At the HISS level, a neutral Te vacancy (V(Te)) (next to 2 In) in In2Ga2STe5 in Cm (simulation box of 30 atoms) (remark: doubtful) shows a calculated widest gap near the Fermi level of 0.873 eV and a calculated gap between filled and empty levels of 0.873 eV.

According to DFT (r2SCAN), a neutral native N interstitial (N(i)) in La2NTe in Cccm (32-site supercell, all Δμ = 0 relative to the elemental phases) has a formation energy of -2.87 eV.

According to BEEF-vdW, Ga2SbP in Pmc21 has a volume of 25.4 Å³ per atom.

According to MVS, K2MgZrSe2S2 in P2/m has a hole mass (harmonic mean over directions) of 0.747 m_e.